| Compound | Space group | Method | Result |
|---|---|---|---|
| Pb3HgRu4O14 | R-3m | DFT-r2SCAN | D_calc 8.78 g/cm3; energy above the convex hull of competing phases -2 meV/atom; cohesive energy (E_coh) 4.49 eV atom⁻¹; density of states at the Fermi level 0.29 per eV per atom |
| Cs2CdHfS4 | Fddd, no. 70 | r²SCAN+rVV10 | D_calc 4.31 g/cm3; energy above the convex hull of competing phases 76 meV/atom; cohesive energy (E_coh) 4.19 eV atom⁻¹ |
| Sc6WN8 | Fm-3m, no. 225 | DFT-r2SCAN | D_calc 5.29 g/cm3; energy above the convex hull of competing phases 38 meV/atom; cohesive energy (E_coh) 6.49 eV atom⁻¹ |
| RuIr | P-6m2, no. 187 | DFT-r2SCAN | D_calc 17.58 g/cm3; energy above the convex hull of competing phases 21 meV/atom; cohesive energy (E_coh) 6.74 eV atom⁻¹; density of states at the Fermi level 0.88 per eV per atom |
| Ca46Sc3Al17 | P1, no. 1 | DFT-r2SCAN | D_calc 1.92 g/cm3; energy above the convex hull of competing phases 43 meV/atom; cohesive energy (E_coh) 2.70 eV atom⁻¹; density of states at the Fermi level 0.29 per eV per atom |
| LiBa3AlSb2Se2 | P2/m | DFT-r2SCAN | D_calc 4.72 g/cm3; energy above the convex hull of competing phases 1 meV/atom; cohesive energy (E_coh) 3.90 eV atom⁻¹ |
| Rb2TlBO3 | P213, no. 198 | DFT-r2SCAN | D_calc 5.10 g/cm3; cohesive energy (E_coh) 4.46 eV atom⁻¹ |
| MgIn2N2 | R-3m, no. 166 | DFT-r2SCAN | D_calc 6.45 g/cm3; energy above the convex hull of competing phases 14 meV/atom; cohesive energy (E_coh) 3.56 eV atom⁻¹ |
| YAuO2 | R-3m, no. 166 | DFT-r2SCAN | D_calc 8.00 g/cm3; energy above the convex hull of competing phases 60 meV/atom; cohesive energy (E_coh) 5.75 eV atom⁻¹ |
| Th2GeC | R-3m, no. 166 | DFT-r2SCAN | D_calc 9.72 g/cm3; energy above the convex hull of competing phases 108 meV/atom; cohesive energy (E_coh) 6.40 eV atom⁻¹; density of states at the Fermi level 0.37 per eV per atom |
| NaLiZnB2O5 | P-1, no. 2 | DFT-r2SCAN | D_calc 2.91 g/cm3; energy above the convex hull of competing phases 41 meV/atom; cohesive energy (E_coh) 5.33 eV atom⁻¹ |
| VMoO5(OH) | P-1, no. 2 | r²SCAN+D4 | D_calc 3.95 g/cm3; energy above the convex hull of competing phases 34 meV/atom |